Calculated properties

[r2SCAN+rVV10] isolated Cu adatom at an Ni-alloyed B-type step edge on Cu(111) (Ni in alternate edge sites) (remark: this method missed its lab check on metal adatoms; the added element's arrangement is assumed): adsorption energy at the step's foot, from the free atom (negative if bound) = -3.914 eV
[DFT (PBEsol)] Au monomer at a close-packed step on Mo(110) (remark: the same calculation in r2SCAN+rVV10 missed its lab check on metal adatoms): adsorption energy at the step's foot, from the free atom (negative if bound) = -4.506 eV
[r2SCAN+rVV10] adsorbed Co monomer at a type-B step (triangular microfacet) on Pt(111) (remark: this method missed its lab check on metal adatoms; the slab's magnetism may be an artefact): adsorption energy at the step's foot, from the free atom (negative if bound) = -4.809 eV
[r2SCAN+rVV10] adsorbed Mo monomer at a type-B step (triangular microfacet) on Ru(0001) (remark: this method missed its lab check on metal adatoms; the slab's magnetism may be an artefact): adsorption energy at the step's foot, from the free atom (negative if bound) = -5.469 eV